Compound, Symmetry, System, Theory, Remark, Substitutional energy [eV]
NbTe4, C2/c, "Au substituting for Nb, 1 in 6", hybrid DFT (HSE06), doubtful: it includes the strain energy of another functional's geometry, 3.15
Ti2Ag, I4/mmm, "Cd substituting for Ti, 1 in 18", optPBE-vdW, -, 0.50
La3YIn4, P4/mmm, "Zn substituting for In (8-fold site), 1 in 16", DFT (PBEsol), -, 0.56
HfTi4NbN6, P4mm, "Zr substituting for Hf, 1 in 4", PET-OMAD-S (machine-learned potential), -, 0.12
MgSc₄Zr, #123, "Sc-site Lu (Lu_Sc) (next to 8 Sc and 4 Zr), site fraction 1/16", DFT (PBEsol), -, 0.09
Nb₃ReSe₈, -, "Nb-site W (W_Nb) (site 3 of 3) in a sheet, site fraction 1/9", hybrid DFT (HSE06), doubtful: the cell isn't fully relaxed, 1.43
Mg₂ZrRh, #216, "Mg-site In (In_Mg) (next to 4 Mg and 4 Zr), site fraction 1/16", vdW-DF2, doubtful: it includes the strain energy of another functional's geometry, 0.12
Pd₃In, #221, "Pd-site Pb (Pb_Pd), site fraction 1/24", DFT-LDA, -, -0.24
LaYBiTe, R3m, "Br substituting for Te, 1 in 7", optB88-vdW, doubtful: it includes the strain energy of another functional's geometry, 0.38
Ti2Ru, I4/mmm, "V substituting for Ti, 1 in 18", hybrid DFT (HSE06), -, 0.16
ordered Mg₀.₇₅Cd₀.₂₅O, #31, "Cd-site Hg (Hg_Cd), site fraction 1/4", PET-OMat-S (machine-learned potential), -, 1.66
Fe₅GaP, #123, "Fe-site Co (Co_Fe) (12-fold site), site fraction 1/20", hybrid DFT (HSE06), -, -0.29
Fe₂Pt₂PdNi₃, #99, "Ni-site Zn (Zn_Ni) (next to 4 Fe, 6 Ni and 2 Pd), site fraction 1/12", DFT (PBEsol), -, -0.23
Ba₂Au₄Sn₃Sb, #21, "Au-site Li (Li_Au) (site 1 of 3), site fraction 1/12", DFT (r2SCAN), -, -0.10
Sc₃AuIn₂, #123, "In-site Ga (Ga_In), site fraction 1/8", PET-OMat-S (machine-learned potential), -, -0.18
ordered Hf₀.₆Zr₀.₂Ti₀.₂Se₂, -, "Se-site Cl (Cl_Se) (site 2 of 10) in a sheet, site fraction 1/20", PET-OMAD-S (machine-learned potential), -, -0.83